DFT results

According to SevenNet-l3i5 (machine-learned potential), Al$_{4}$CuMn$_{3}$ (No. 47) (biaxially strained by -2.4% in the (001) plane) has an average volume per atom of 12 Å^3/atom.
According to PET-OMat-S (machine-learned potential), Sn$_{2}$Ge$_{2}$SSe$_{3}$ (No. 65) has an average volume per atom of 25 Å^3/atom.
According to SevenNet-l3i5 (machine-learned potential), hexagonal InGaO3 (P63/mmc) (+1.5% shear strain between [1-100] and [0001]) has an energy relative to the unstrained structure of 0.731 meV atom⁻¹ and a tangential stress of 1.302 GPa.
At the PET-OMat-S (machine-learned potential) level, Cu$_{4}$AgSc (No. 216) shows a bulk elastic modulus of 108 GPa.
At the PET-MAD-S 1.6+D3(BJ) (machine-learned potential) level, Rb2LiSbF6 (Fm-3m, #225) shows an enthalpy of formation of -2.9 eV atom⁻¹.
At the WC level, Ga$_{2}$Pt$_{2}$ScIn (No. 164) (P = 7.5 GPa) shows a density of states N(E) averaged over approximately E$_{F}$ ± 0.2 eV of 0.431 states/eV per atom.
At the vdW-DF2 level, SnNb$_{3}$S$_{5}$Se$_{3}$ (No. 156) (P = 1.5 GPa) shows a density of states N(E) averaged over approximately E$_{F}$ ± 0.4 eV of 0.521 states/eV per atom.
At the HSEsol level, TiSnO$_{3}$ (No. 87) (at the lattice parameters of PbTiO$_{3}$) shows a theoretical E$_{g}$^dir of 2.296 eV.
At the optB88-vdW level, RhNb$_{2}$Ta$_{3}$ (No. 123) (biaxially strained by +1.5% in the (001) plane) shows a density of states N(E) averaged over approximately E$_{F}$ ± 0.2 eV of 0.822 states/eV per atom.
At the PET-OMat-S (machine-learned potential) level, GaAg$_{2}$CoSc$_{4}$ (No. 166) shows an elastic tensor component C$_{44}$ of 29.94 GPa, a VRH Poisson's ratio of 0.340, a longitudinal sound speed in the polycrystalline material of 4.689 km/s, a polycrystalline shear wave velocity of 2.311 km/s and a θ$_{D}$ from the mean sound velocity of 291.0 K.
According to EAM (force field), NiCo$_{2}$Ta (No. 119) (+3% shear deformation between [100] and [001]) has an energy relative to the unstrained structure of 3.419 meV atom⁻¹ and a tangential stress of 2.999 GPa.
At the PBEsol level, Fe$_{3}$Ta$_{2}$Hf (No. 123) (at the lattice parameters of NbTa$_{2}$Fe$_{3}$) shows a polycrystalline shear wave velocity of 2.378 km/s and a θ$_{D}$ from the mean sound velocity of 331.1 K.